First-principles data

Calculations on the bond scission of adsorbed CHNH that gives CNH* and H* on tungsten (110) with harmonic transition-state theory on rev-vdW-DF2 (remark: this method missed its lab check on barriers) yield a base-10 logarithm of the forward reaction rate constant in s⁻¹ at 200 °C of 1.8, a base-10 logarithm of the forward reaction rate constant in s⁻¹ at 300 °C of 3.8, a base-10 logarithm of the forward reaction rate constant in s⁻¹ at 400 °C of 5.2 and a log10 of the backward rate constant in site⁻¹ s⁻¹ at 300 °C and unit coverages of 2.8.
With RPBE//r2SCAN+rVV10, we obtain for initially bare amorphous HfO2, after adsorbing 7.5 HBr per nm² (1.20 nm² cell) (remark: a rebuilt layer, which a real surface needn't reach; one patch of a glass that a learned potential made) a shift of the vacuum level from the unmodified surface, relative to the potential deep in the slab of 1.16 eV.
With scalar-relativistic MP2, we obtain for a free pair of neutral chlorine and cadmium atoms (state: lowest found, energy reference: free atoms) (remark: not checked against measurements) an energy relative to the separated atoms at R = 0.3 Å of 5770.0 eV, an energy relative to the separated atoms at R = 0.35 Å of 3970.0 eV, an energy relative to the separated atoms at R = 0.4 Å of 2773.9 eV, an energy relative to the separated atoms at R = 0.5 Å of 1482.4 eV, an energy relative to the separated atoms at R = 0.6 Å of 868.9 eV and an energy relative to the separated atoms at R = 0.7 Å of 522.1 eV.
With PBEsol with a finer k-mesh on r2SCAN+rVV10 geometries, we obtain for a shorted capacitor of polar (Pca21) Hf0.5Zr0.5O2 (111) between Ru(0001) electrodes (6 cation planes thick, ordered alloy, hcp Ru strained to fit the film, abrupt single-domain model, polarization counted from cubic fluorite, with Si in place of all the outermost cations at its top interface, at the bottom electrode) (remark: the same calculation in r2SCAN+rVV10 missed its lab check; includes any change in the interface's bonding) a change in the interfacial barrier EC − EF on ferroelectric switching (P away from minus toward the electrode) of -0.10 eV.
With DD-r2SCAN, we obtain for the N-C pair (N_O–C_Al) in sapphire (alumina) (ground-state structure at each charge state q) (remark: not checked against measurements) a trap level Et − Ev (0/2−) of 6.53 eV, a ∂(ε(0/-2) − E_VBM)/∂P of 32 meV/GPa and a pressure coefficient of the energy separation from the (0/-2) level up to the CBM of 19 meV/GPa.
Calculations on the aqueous cleavage of the Ge-Ge bond of Ge(GeH3)(OH)2-GeH3 (a cluster model of germanium) by water (helped by F⁻) (3 additional explicit water molecules, 1 M etchant, direct pathway without adduct formation) with PBE0-D3(BJ)/SMD//B3LYP-D4 (remark: this method missed its lab check; in ωB97M-V/SMD it lies below a neighboring minimum, so is no barrier from that side) yield a Gibbs free energy change from the isolated reactants to the second transition state (hydrogen transfer) at 25 °C of 110.9 kJ/mol.
With r2SCAN-D4//ωB97X-D3(BJ), we obtain for gas-phase abstraction from IrCl3 by CH3 to form IrCl2 and CH3Cl (remark: the same calculation in ωB97M-V missed its lab check on transition metals' reaction enthalpies; strong spin-orbit coupling is left out) an enthalpy of reaction at 298 K of -76.1 kJ/mol.
With hybrid DFT (HSE06), we obtain for Ti-substituted Pca2₁ Hf0.5Zr0.5O2, 3.12% of cation sites (cell and ions relaxed to zero stress, single Zr16Hf15TiO64 SQS cell) a mean static dielectric constant at fixed strain of 23.9, a static dielectric tensor component ε11 at fixed strain, with 1 along the long axis a of 20.6, a strain-clamped static dielectric constant εbb of 25.8 and a static dielectric constant along the polar c axis at fixed strain of 25.3.
Calculations on Y3Cu4Ge4 (space group No. 71) (structure optimized with r2SCAN, axes chosen so that c > b > a) with r2SCAN with spin–orbit coupling + Boltzmann transport with a constant relaxation time (remark: the same calculation in r2SCAN missed its lab check on Hall coefficients for a constant mean free path; so anisotropic that a polycrystal's value can lie far from the mean) yield an ordinary low-field Hall coefficient RH for B ∥ a at 295 K (negative for electrons) of 4.96 ×10⁻¹⁰ m³/C, an ordinary low-field Hall coefficient RH for B ∥ b at 295 K (negative for electrons) of 1.11 ×10⁻¹⁰ m³/C, a normal Hall coefficient at 295 K in a weak magnetic field parallel to c (negative for n-type conduction) of 9.14 ×10⁻¹⁰ m³/C and a directional mean of the ordinary Hall coefficient for ωcτ ≪ 1 at 295 K (RH < 0 for electrons) of 5.07 ×10⁻¹⁰ m³/C.
With RPBE, we obtain for the Σ3 (110)/(114)[1-10] asymmetric tilt grain boundary in fcc Cu (remark: not checked against measurements) a work of separation (W_sep) of 2.30 J m⁻².
Calculations on the F-F pair (F_i–F_O) in InGaZnO4 (IGZO) (space group No. 10) (Ga and Zn ordered in rows, charge +1, spin 1/2, on the O site with 2 Ga and 2 Zn at a mean 1.99 Å, about C1 symmetry, nucleus: O with 1 Ga at 1.81 Å and 2 Zn at 2.11 to 2.13 Å, with the most spin) with hybrid DFT (HSE06) yield an isotropic part of the ¹⁷O hyperfine tensor of -49.8 MHz, an anisotropic ¹⁷O hyperfine coupling constant b (A∥ = a + 2b) of -79.3 MHz, an electric quadrupole interaction constant eQV_zz/h of O-17 of -7.01 MHz, an EFG asymmetry (Vxx − Vyy)/Vzz of 0.43, a spin-up minus spin-down electron count in the atom's Voronoi cell of 0.487 electrons and a l = 0 projected spin population in the atom's PAW sphere of 0.010 electrons.
With optB88-vdW//r2SCAN+rVV10, we obtain for the reaction HexSH → C6H13* + S* + H* (in which further bonds part too; HexSH = hexanethiol) on Mo (110), bare (simulation cell cross-section 1.12 nm²) (remark: not checked against measurements; other bonds change too) a reaction energy from the separated reactants to the adsorbed products of -4.78 eV.
With scalar-relativistic r2SCAN, we obtain for an isolated pair of neutral As and Ag atoms (lowest electronic state found, the interaction energy over the bare nuclei's repulsion) (remark: not checked against measurements; the basis may hold a barely bound electron too tightly) a screening function at r = 0.35 Å of 0.100.
Calculations on an In atom (bonded to 6 O at 2.12 to 2.28 Å) (the higher in coupling of 2 such) in a-In-Ga-O (cation ratio In:Ga = 2:1) (quenched structure 1, no defects) with HSE06 on r2SCAN geometries (remark: such values missed their lab check, which had only other elements; a learned potential made the glass) yield a quadrupole coupling constant C_Q of ¹¹⁵In of 145 MHz.
Calculations on the reaction [CHO2]* + MoCl5 → Cl* + [CHO2]MoCl4* at a full inhibitor layer of HCOOH (bound by HCOOH → CHO2* + ½ H2; 5.6 per nm²) on clean TiN(100) surface (simulation cell cross-section 1.78 nm²) with r2SCAN+rVV10 (remark: not checked against measurements; from a constrained structure, not a true saddle; the adsorbed precursor is ionized, so this holds only at about one per cell) yield an ETS − EIS, with the adsorbed state as initial state (IS) of 0.98 eV.
Calculations on the reaction in water of the HF2⁻ anion with the silicon nitride model compound Si(NH2)2F-NHSiH3 to break the Si–N bond (2 extra explicit H2O, [etchant] = 1 M, associative pathway) with DLPNO-CCSD(T)/CBS//B3LYP-D4 plus ωB97M-V/SMD solvation (remark: this method missed its lab check; in ωB97M-V/SMD it lies below a neighboring minimum, so is no barrier from that side) yield a free energy of the H-transfer transition state TS4 relative to the isolated reactants at 25 °C of 12.6 kJ/mol.
Calculations on Si-substituted Pca2₁ Hf0.5Zr0.5O2, 6.25% of cation sites ((001) film, -3% biaxial strain, Hf15Zr15Si2O64 SQS cell, homogeneous polarization switching with polar and spacer layers interchanged) with DFT (r2SCAN) (remark: the same calculation in r2SCAN+rVV10 missed its lab check; real films switch at far lower fields) yield an intrinsic coercive field from the maximum slope of the switching path, forward of 17.1 MV/cm and an Ec (intrinsic, max. path slope, backward) of 14.8 MV/cm.
Calculations on solid Si12H12O18 (SMILES O1[SiH]2O[SiH]3O[SiH]4O[SiH]1O[SiH]1O[SiH](O2)O[SiH]2O[SiH]5O[SiH](O[SiH](O2)O3)O[SiH](O[SiH](O5)O1)O4) (orthorhombic molecular crystal in Pbca with 8 formula units in the unit cell) with rev-vdW-DF2 yield a mean Si–O bond distance of 1.633 Å, a shortest intermolecular d(Si···Si) of 3.94 Å, a shortest non-bonded Si...H distance between molecules of 3.05 Å and a shortest non-bonded Si...O distance between molecules of 3.35 Å.
With r2SCAN on r2SCAN+rVV10 geometries, we obtain for a free-standing (101) film of 6 cation layers cut from tetragonal (P42/nmc) Hf0.5Zr0.5O2 (indexed on a 3.6 × 3.6 × 5.2 Å cell, Hf and Zr in alternate planes, bare, doped with 1 La for Hf and 1 interstitial H per 45 Å² cell, dopants in the middle layers) (remark: not checked against measurements; the doped film is only metastable) a dopant solution energy (H2O and hexagonal La2O3 consumed, monoclinic HfO2 formed) of 0.160 eV per La and an abs. change in face-to-face E_vac offset (doped vs. undoped) of 0.35 eV.
With CCSD(T)//PBE0-D3(BJ), we obtain for the gas-phase reaction BH2(OH) → BH2 + OH (remark: not checked against measurements) a bond dissociation enthalpy at 298 K of 630.1 kJ/mol.
Calculations on gaseous SMe2 with PBE0-D3(BJ) yield a dipole moment of 1.60 D, an energy of the highest-lying occupied molecular orbital of -6.26 eV, a computed HOMO-LUMO energy gap of 6.09 eV, a ZPE correction to the electronic energy of 198.8 kJ/mol, a S°_298 of 283 J/(mol K) and an ω of the strongest IR band (harmonic) of 3046 cm^-1.
Calculations on one Xe atom in a-SiCN:H with 21 at.% H (modeled as Si46N32C26H28) (at the TS, bottleneck of one cell, d(center–nearest atom) = 2.21 Å in the unperturbed host, guest–host d_min = 2.54 Å for Xe···H) with r2SCAN+rVV10 (remark: the glass is a bond-switching model; bonds of the glass change; the gas only turns or shifts at the saddle) yield a harmonic vibrational frequency of the guest's highest mode with the glass atoms frozen of 130 cm^-1 and a 2nd highest guest harmonic frequency in the frozen-host approximation of 110 cm^-1.
With LAK on r2SCAN geometries, we obtain for an O atom (bonded to 1 In and 2 Ga; 3.08 Å from the defect) at interstitial H (charge -1; as H on metal; nearest metals In at 1.8 Å, Ga at 2.7 Å, Ga at 2.7 Å, Zn at 2.8 Å and Zn at 2.9 Å) in amorphous indium gallium zinc oxide with an atomic ratio of In:Ga:Zn = 1:3:2 (remark: such values missed their lab check; a learned potential made the glass; usually not the lowest form at this charge) a C_Q (e²qQ/h) of ¹⁷O of 4.67 MHz.
With scalar-relativistic Hartree-Fock, we obtain for an isolated pair of neutral Br and Ba atoms (lowest electronic state found, relative to the separate atoms) (remark: not checked against measurements) an energy relative to the separated atoms at R = 2.2 Å of 0.554 eV and an energy relative to the separated atoms at R = 2.4 Å of -1.910 eV.